CuTa3S6 (P6_322, No. 182) by DFT (r2SCAN) → formation energy -1.11 eV per atom
Ba6SrZnSn8O24 (Amm2) by r2SCANh → formation energy -2.33 eV per atom
GdZn6Sn5Sb2As9S (P1, No. 1) by r2SCANh → formation energy -0.34 eV per atom
Rb2Cr4O13 (P2_1/c, No. 14) by DFT (r2SCAN) → formation energy -1.88 eV per atom
HgAu7TcSb7F48 (P-1, No. 2) by r2SCAN+rVV10 → formation energy -1.99 eV per atom
ZnNbF6 (R-3, No. 148) by r2SCANh → formation energy -3.06 eV per atom
CsSbH2 (Amm2, No. 38) by r2SCAN+rVV10 → formation energy -0.21 eV per atom
ordered In0.2Al0.8As (P2_1, No. 4) by DFT (r2SCAN) → formation energy -0.57 eV per atom
RbBa2AsO (Pnma) by r2SCAN+rVV10 → formation energy -1.66 eV per atom
Tl4Ta3WO12 (R-3m, No. 166) by r2SCAN+rVV10 → formation energy -2.38 eV per atom
Y2IrO6 (P42/mnm) by DFT (r2SCAN) → formation energy -2.43 eV per atom
Tl2WO6 (P321, No. 150) by DFT (r2SCAN) → formation energy -1.43 eV per atom
ScCu3Al2 (P6/mmm, No. 191) by DFT (r2SCAN) → formation energy -0.34 eV per atom
TaNb2N3 (P-6, No. 174) by DFT (r2SCAN) → formation energy -1.35 eV per atom
hexagonal Sb2Te by r2SCAN+D4 → formation energy 0.03 eV per atom
PbZn6Pd7F42 (R-3, No. 148) by r2SCAN0 → formation energy -1.96 eV per atom
Hf3Pb2CN (R3m, No. 160) by DFT (r2SCAN) → formation energy -0.89 eV per atom
CoNiSi (P6_3/mmc, No. 194) by DFT (r2SCAN) → formation energy -0.39 eV per atom
AgRu2S2Cl (I4/mmm) by DFT (r2SCAN) → formation energy -0.50 eV per atom
YPd4Cu (I4/mmm) by DFT (r2SCAN) → formation energy -0.63 eV per atom
ScHfOs2 (Fm-3m, No. 225) by DFT (r2SCAN) → formation energy -0.61 eV per atom
Ag3Hg (P2/m, No. 10) by DFT (r2SCAN) → formation energy 0.02 eV per atom
CaLu2Rh2GeSi2 (Cmcm) by DFT (r2SCAN) → formation energy -0.93 eV per atom
CaTa8O18F6 (Pmmm) by DFT (r2SCAN) → formation energy -3.24 eV per atom
NaNi2GaO6 (Pmm2, No. 25) by r2SCAN+U+rVV10 → formation energy -1.27 eV per atom
ThMg35B72 (P6/mmm, No. 191) by DFT (r2SCAN) → formation energy -0.18 eV per atom
CuGaPb2 (I4/mcm, No. 140) by DFT (r2SCAN) → formation energy 0.10 eV per atom
ordered CsLiSe0.5S0.5 (C2/m, No. 12) by hybrid DFT (HSE06) → formation energy -1.12 eV per atom
Sr2CoTaO6 (Fm-3m) by DFT (r2SCAN) → formation energy -2.83 eV per atom
Cd15Zn16AlPTe31 (P1, No. 1) by HSEsol → formation energy -0.54 eV per atom
Ta3B2C2 (P-6m2, No. 187) by DFT-PBEsol → formation energy -0.68 eV per atom
Ag4AuRu3(SO4)8 (P-1, No. 2) by DFT (r2SCAN) → formation energy -1.10 eV per atom